Simulation summary

1. V2Co9Al (P4/mmm): DFT-r2SCAN color coordinate L* 85, redness (a*) 1, CIELAB yellow-blue coordinate b* 4, C* 4
2. Au4Sr2Ba3 (C2/m): DFT-r2SCAN color coordinate L* 88, redness (a*) -4, CIELAB yellow-blue coordinate b* 1, C* 4
3. In2Pd2Ba (C2/m): DFT-r2SCAN color coordinate L* 81, redness (a*) -1, CIELAB yellow-blue coordinate b* 16, C* 16
4. Al3Ho2Si2 (C2/m): DFT-r2SCAN color coordinate L* 80, redness (a*) 0.00, CIELAB yellow-blue coordinate b* -1, C* 1
5. Cu2Ni2Ca3Sb4 (P-3m1): DFT-r2SCAN color coordinate L* 66, redness (a*) -5, CIELAB yellow-blue coordinate b* -8, C* 9
6. InMgSc (P-62m): DFT-r2SCAN color coordinate L* 81, redness (a*) 2, CIELAB yellow-blue coordinate b* 4, C* 4
7. ZnNi2Ta (Fm-3m): DFT-r2SCAN color coordinate L* 76, redness (a*) -3, CIELAB yellow-blue coordinate b* 2, C* 4
8. CuCaBaGe3 (Fmmm): DFT-r2SCAN color coordinate L* 72, redness (a*) -1, CIELAB yellow-blue coordinate b* -1, C* 1
9. ordered TiIn0.2Al0.8 (P4/mmm): DFT-r2SCAN color coordinate L* 76, redness (a*) -1, CIELAB yellow-blue coordinate b* 2, C* 2
10. Pt2Pd4Y2B (I4/mmm): DFT-r2SCAN color coordinate L* 78, redness (a*) -1, CIELAB yellow-blue coordinate b* -1, C* 2
11. GaPd5P (P4/mmm): DFT-r2SCAN color coordinate L* 84, redness (a*) -3, CIELAB yellow-blue coordinate b* 3, C* 4
12. Sc8CO3N3 (R-3m): DFT-r2SCAN color coordinate L* 58, redness (a*) -2, CIELAB yellow-blue coordinate b* 17, C* 17